Ni6Co2Cr (Fmmm) by r2SCAN → plasma frequency 4.60 eV, rms Fermi velocity 3.35 ×10⁵ m/s, resistivity times mean free path 9.42 ×10⁻¹⁶ Ω m², lowest plasma frequency 4.24 eV, highest plasma frequency 4.94 eV, resistivity times mean free path along best axis 8.05 ×10⁻¹⁶ Ω m²
Li3MnSiO4(CO3) (P21/m) by r2SCAN+U → mean spins with what they induce (Mn) 4 μB